DFT results

Pb₂MnNSb in P4/mmm, tetragonal by r2SCAN (remark: not the ground state) -> mean density of states in a window of roughly ±0.2 eV centred on EF 0.419 states/eV per atom, spin polarization near the Fermi level 3.35 %, maximum local spin moment 4.109 Bohr magnetons
AuBGeS₄ in I-4, tetragonal by PBEsol -> bulk modulus B 63 GPa